First-principles data

According to r²SCAN, KBi2CuS4 [Cmc21] has an average on-site force constant of K of 27 N/m, an average on-site force constant of Bi of 92 N/m, an average on-site force constant of Cu of 49 N/m and an average on-site force constant of S of 80 N/m.
According to HSE, hexagonal ScF3 (scandium trifluoride) [P6/mmm, No. 191] has an optical permittivity ε_opt of 1.91, a refractive index (RI) of 1.38, a birefringence magnitude of 0.008, a normal-incidence reflectivity from ε∞ of 0.026 and an electronic part of the polarisability (αel) of 3.98 Å³ per formula unit. Experimentally, ScF3 (Pm-3m) has a refractive index of 1.401 (at 589 nm).
According to r²SCAN + spin-orbit coupling, electron transport in orthorhombic SiO2 (silicon dioxide) [C2221, No. 20] has a thermoelectric power (TEP) at 900 K with doping of 1e+18 per cubic centimetre of -560 μV K⁻¹, a thermoelectric power (TEP) at 900 K with doping of 1e+19 per cubic centimetre of -363 μV K⁻¹ and a thermoelectric power (TEP) at 900 K with doping of 1e+20 per cubic centimetre of -176 μV K⁻¹.
At the HSE06 + spin-orbit coupling level, p-type conduction in monoclinic SrCuInS3 [P21/m, No. 11] shows a (S²σ/τ)_max at room temperature of 14 ×10¹⁰ W/(m K² s), a (S²σ/τ)_max at T = 600 K of 19 ×10¹⁰ W/(m K² s) and a (S²σ/τ)_max at T = 900 K of 22 ×10¹⁰ W/(m K² s).
According to r²SCAN + spin-orbit coupling, electron transport in tetragonal TbRuAsO [P4/nmm, No. 129] (remark: The undoped crystal's own electrons and holes change the coefficient by 10 μV/K or more up to 10²¹ per cm³ at 300 K, up to 10²¹ at 600 K and up to 10²¹ at 900 K, and the second set's often at heavier doping and lower temperature too. Those values, of which some even have their sign reversed, hang on the overlap, and on giving electrons and holes the same relaxation time. r2SCAN can close a real gap. In the DFT code and without spin-orbit coupling, HSE06 gives these bands no gap) has a thermoelectric power (TEP) at 900 K with doping of 1e+18 per cubic centimetre of 10 μV K⁻¹, a thermoelectric power (TEP) at 900 K with doping of 1e+19 per cubic centimetre of 10 μV K⁻¹, a thermoelectric power (TEP) at 900 K with doping of 1e+20 per cubic centimetre of 10 μV K⁻¹ and a thermoelectric power (TEP) at 900 K with doping of 1e+21 per cubic centimetre of 10 μV K⁻¹.
According to HSE, electron transport in tetragonal TbRhSi3 [I4mm, No. 107] has a thermoelectric power (TEP) at 600 K with doping of 1e+18 per cubic centimetre of 3 μV K⁻¹, a thermoelectric power (TEP) at 600 K with doping of 1e+19 per cubic centimetre of 3 μV K⁻¹, a thermoelectric power (TEP) at 600 K with doping of 1e+20 per cubic centimetre of 3 μV K⁻¹ and a thermoelectric power (TEP) at 600 K with doping of 1e+21 per cubic centimetre of 4 μV K⁻¹.
At the r²SCAN level, trigonal ScAlTeO6 [P-31c, No. 163] shows a Sc RMS displacement per axis at 0 K of 0.041 angstrom, an Al RMS displacement per axis at 0 K of 0.043 angstrom, a Te RMS displacement per axis at 0 K of 0.027 angstrom and an O RMS displacement per axis at 0 K of 0.051 angstrom.
At the r²SCAN + spin-orbit coupling level, p-type conduction in monoclinic BaSr(CO3)2 [C2/c, No. 15] shows a (S²σ/τ)_max at room temperature of 11 ×10¹⁰ W/(m K² s), a (S²σ/τ)_max at T = 600 K of 16 ×10¹⁰ W/(m K² s) and a (S²σ/τ)_max at T = 900 K of 18 ×10¹⁰ W/(m K² s).